First-principles data

a single Rh adatom on α-cristobalite SiO2(101) with 4.9 single silanols per nm² (unreacted with the surface) was studied in rev-vdW-DF2 (remark: the same calculation in r2SCAN+rVV10 missed its lab check; may include a change of the surface itself), where its adsorption energy relative to the isolated gas-phase atom (positive = exothermic) equals 1.43 eV.
one adsorbed Cu atom on an Al(111) substrate (unreacted with the surface) was studied in RPBE (remark: the same calculation in r2SCAN+rVV10 missed its lab check), where its adsorption energy relative to the isolated gas-phase atom (positive = exothermic) equals 2.45 eV.
Within r2SCAN+rVV10, an isolated silver atom adsorbed on the graphene basal plane (unreacted with the surface) (remark: this method missed its lab check) is found to have an adsorption energy relative to the isolated gas-phase atom (positive = exothermic) of 0.27 eV.
Within rev-vdW-DF2, Ni_1 on monolayer MoSe2 (unreacted with the surface) (remark: the same calculation in r2SCAN+rVV10 missed its lab check; the program warned about an electronic state) is found to have an adsorption energy relative to the isolated gas-phase atom (positive = exothermic) of 3.01 eV.
Bi (isolated adatom) on TaN (cubic phase, bare (100) surface, distorted) (unreacted with the surface) was studied in r2SCAN+rVV10 (remark: this method missed its lab check; the slab's magnetism may be an artefact; a soft, vacancy-free slab, unlike the real crystal), where its adsorption energy relative to the isolated gas-phase atom (positive = exothermic) equals 2.70 eV.
a single Mo adatom on 4H-SiC(0001), with one H on each top Si atom (including any reaction with the surface) was studied in rev-vdW-DF2 (remark: the same calculation in r2SCAN+rVV10 missed its lab check; it reacts with the surface, and a lower structure may well be missing), where its adsorption energy relative to the isolated gas-phase atom (positive = exothermic) equals 2.08 eV.
Within r2SCAN+rVV10, a single Ir adatom on bare CoSi2(111), ending in a Si-Co-Si trilayer (including any reaction with the surface) (remark: this method missed its lab check; it reacts with the surface, and a lower structure may well be missing) is found to have an adsorption energy relative to the isolated gas-phase atom (positive = exothermic) of 7.97 eV.
one adsorbed Co atom on an Ag(111) substrate (unreacted with the surface) was studied in r2SCAN+rVV10 (remark: this method missed its lab check), where its adsorption energy relative to the isolated gas-phase atom (positive = exothermic) equals 2.61 eV.
an adsorbed Ti monomer on ML 1T-HfS2 (unreacted with the surface) was studied in rev-vdW-DF2 (remark: the same calculation in r2SCAN+rVV10 missed its lab check), where its adsorption energy relative to the isolated gas-phase atom (positive = exothermic) equals 4.69 eV.
Within RPBE, a single In adatom on Mo(110) (unreacted with the surface) (remark: the same calculation in r2SCAN+rVV10 missed its lab check) is found to have an adsorption energy relative to the isolated gas-phase atom (positive = exothermic) of 2.57 eV.
a single Ta adatom on clean GaN(10-10) (unreacted with the surface) was studied in HSE06+D3(BJ)//r2SCAN+rVV10 (remark: the same calculation in r2SCAN+rVV10 missed its lab check), where its adsorption energy relative to the isolated gas-phase atom (positive = exothermic) equals 5.90 eV.
Ta_1 on monolayer MoS2 (unreacted with the surface) was studied in PBEsol (remark: the same calculation in r2SCAN+rVV10 missed its lab check; rests on an intact structure that is metastable against reacting with the surface), where its adsorption energy relative to the isolated gas-phase atom (positive = exothermic) equals 3.67 eV.
Within PBEsol, a single Ru adatom on bare InP(110) (including any reaction with the surface) (remark: the same calculation in r2SCAN+rVV10 missed its lab check; an atom lies within the surface; it reacts with the surface, and a lower structure may well be missing) is found to have an adsorption energy relative to the isolated gas-phase atom (positive = exothermic) of 5.68 eV.
a single Rh adatom on bare rutile TiO2(110) (unreacted with the surface) was studied in HSE06+D3(BJ)//r2SCAN+rVV10 (remark: the same calculation in r2SCAN+rVV10 missed its lab check; depends on the slab's thickness), where its adsorption energy relative to the isolated gas-phase atom (positive = exothermic) equals 2.35 eV.
a single Ta adatom on monolayer h-BN (unreacted with the surface) was studied in HSE06+D3(BJ)//r2SCAN+rVV10 (remark: the same calculation in r2SCAN+rVV10 missed its lab check), where its adsorption energy relative to the isolated gas-phase atom (positive = exothermic) equals 0.64 eV.
Au_1 on monolayer WSe2 (unreacted with the surface) was studied in PBEsol (remark: the same calculation in r2SCAN+rVV10 missed its lab check), where its adsorption energy relative to the isolated gas-phase atom (positive = exothermic) equals 1.01 eV.
Within r2SCAN+rVV10, one adsorbed Ni atom on an Ti(0001) substrate (unreacted with the surface) (remark: this method missed its lab check; the slab's magnetism may be an artefact) is found to have an adsorption energy relative to the isolated gas-phase atom (positive = exothermic) of 4.48 eV.
Within HSE06+D3(BJ)//r2SCAN+rVV10, a single Ir adatom on hydroxylated monoclinic HfO2(-111), with 2.3 terminal OH and 2.3 bridging OH per nm² (including any reaction with the surface) (remark: the same calculation in r2SCAN+rVV10 missed its lab check; it reacts with the surface, and a lower structure may well be missing) is found to have an adsorption energy relative to the isolated gas-phase atom (positive = exothermic) of 3.32 eV.
a single Sn adatom on Ru(0001) (unreacted with the surface) was studied in RPBE (remark: the same calculation in r2SCAN+rVV10 missed its lab check), where its adsorption energy relative to the isolated gas-phase atom (positive = exothermic) equals 3.87 eV.
a single Pd adatom on clean TiN(100) (unreacted with the surface) was studied in RPBE (remark: the same calculation in r2SCAN+rVV10 missed its lab check), where its adsorption energy relative to the isolated gas-phase atom (positive = exothermic) equals 1.85 eV.
one Sn atom adsorbed on Si(111) with each topmost Si atom capped by a single H (unreacted with the surface) was studied in HSE06+D3(BJ)//r2SCAN+rVV10 (remark: the same calculation in r2SCAN+rVV10 missed its lab check), where its adsorption energy relative to the isolated gas-phase atom (positive = exothermic) equals 0.92 eV.
Within RPBE, a single Rh adatom on clean ZrN(100) (unreacted with the surface) (remark: the same calculation in r2SCAN+rVV10 missed its lab check) is found to have an adsorption energy relative to the isolated gas-phase atom (positive = exothermic) of 3.94 eV.
Within RPBE, a single Mn adatom on Cu(111) (unreacted with the surface) (remark: the same calculation in r2SCAN+rVV10 missed its lab check) is found to have an adsorption energy relative to the isolated gas-phase atom (positive = exothermic) of 2.04 eV.
Within RPBE, a single Ru adatom on clean NiAl(110) (unreacted with the surface) (remark: the same calculation in r2SCAN+rVV10 missed its lab check) is found to have an adsorption energy relative to the isolated gas-phase atom (positive = exothermic) of 3.90 eV.
Within RPBE, a single Rh atom adsorbed on the bare (001) surface of W2N in the tetragonal β-Mo2N structure (including any reaction with the surface) (remark: the same calculation in r2SCAN+rVV10 missed its lab check; it reacts with the surface, and a lower structure may well be missing; the surface is metastable, as it has a lower form) is found to have an adsorption energy relative to the isolated gas-phase atom (positive = exothermic) of 5.19 eV.
Within PBEsol, a single Ni adatom on clean MgO(100) (unreacted with the surface) (remark: the same calculation in r2SCAN+rVV10 missed its lab check) is found to have an adsorption energy relative to the isolated gas-phase atom (positive = exothermic) of 2.09 eV.
Within RPBE, one adsorbed Au atom on an Rh(111) substrate (unreacted with the surface) (remark: the same calculation in r2SCAN+rVV10 missed its lab check) is found to have an adsorption energy relative to the isolated gas-phase atom (positive = exothermic) of 2.45 eV.
Within RPBE, one adsorbed W atom on an Ta(110) substrate (unreacted with the surface) (remark: the same calculation in r2SCAN+rVV10 missed its lab check) is found to have an adsorption energy relative to the isolated gas-phase atom (positive = exothermic) of 6.09 eV.
a single Ir adatom on monolayer WS2 (unreacted with the surface) was studied in PBEsol (remark: the same calculation in r2SCAN+rVV10 missed its lab check), where its adsorption energy relative to the isolated gas-phase atom (positive = exothermic) equals 3.74 eV.
one adsorbed Sb atom on an W(110) substrate (unreacted with the surface) was studied in RPBE (remark: the same calculation in r2SCAN+rVV10 missed its lab check), where its adsorption energy relative to the isolated gas-phase atom (positive = exothermic) equals 4.17 eV.
a single Ti adatom on clean TaC(100) (unreacted with the surface) was studied in RPBE (remark: the same calculation in r2SCAN+rVV10 missed its lab check), where its adsorption energy relative to the isolated gas-phase atom (positive = exothermic) equals 3.35 eV.
a single Ru adatom on Si0.5Ge0.5(100)-(2×1), with one H on each dimer atom (including any reaction with the surface) was studied in HSE06+D3(BJ)//r2SCAN+rVV10 (remark: the same calculation in r2SCAN+rVV10 missed its lab check; an atom lies within the surface; it reacts with the surface, and a lower structure may well be missing), where its adsorption energy relative to the isolated gas-phase atom (positive = exothermic) equals 3.78 eV.